According to rev-vdW-DF2, the reaction NiCp2* → Ni(Cp)* + (Cp)* on Ni/Si-terminated NiSi(111) precovered with 2.6 H per nm² (in-plane cell area 1.54 nm²) (remark: DFT didn't follow the whole path) has a Ni-C separation at the saddle point for the dissociating bond of 2.09 Å, a rigid-slab imaginary frequency at the first-order saddle point, given as a positive number of 143 cm^-1, a net QTAIM charge on the adsorbate in the transition state of -0.76 e and a ZPVE correction to the forward barrier height of -0.09 eV.